[PBEsol (partly with r2SCAN force constants) + T-matrix] zinc blende aluminum phosphide in F-43m, O in an interstitial position (O_i), charge -2 (remark: not checked against measurements; the defect's scattering is probably a little low; a charged defect's resonance can depend on the cell's size): lowest resonance frequency in phonon scattering from the phase shifts, including broad resonances = 4.8 THz
[HSE06 (partly with r2SCAN force constants) + T-matrix] zinc blende boron nitride, vacancy on N's site, charge +1 (remark: not checked against measurements; the defect's scattering is probably a little low; a charged defect's resonance can depend on the cell's size; from a small supercell, whose images affect the defect strongly; a lower structure may have been missed; this charge state may not be the stable one): lowest resonance frequency in phonon scattering from the phase shifts, including broad resonances = 12 THz